compound & system & theory & remark & free-surface segregation energy from an interstitial site in bulk CoSi (negative if bound) (solute on the TiN fracture surface) [eV] \\
\hline
interstitial F at the coincidence interface of B20 CoSi(001) with TiN(001) & one impurity atom per 0.77 nm², near-coincidence match of 4:9 surface cells, in-plane rotation 0°, misfit accommodated by straining TiN -2.4% and -2.4% & r²SCAN & not checked against measurements; an idealized interface, with no sites tried inside the TiN; r2SCAN probably overstates its magnetism; may not be fully relaxed; the host has moments that may be an artifact; the interface was relaxed in a higher electronic state & -7.16 \\